{"formula": "rhombohedral ZnIn4N4S", "sg": "#160", "xc": "HSE06", "calculated smallest direct gap [eV]": 0.445}
{"formula": "orthorhombic MgIn2Hf3Ir6", "sg": "#71", "xc": "PET-OMat-S (machine-learned potential)", "formation energy [eV/atom]": -0.7}
{"formula": "hexagonal Mg5Cu", "sg": "#189", "xc": "PET-OMAD-S (machine-learned potential)", "formation energy [eV/atom]": 0.0}
{"formula": "MgHgTeSe", "sg": "Pmm2", "xc": "PET-MAD-S 1.6 (machine-learned potential)", "volume per atom [Å3/atom]": 31}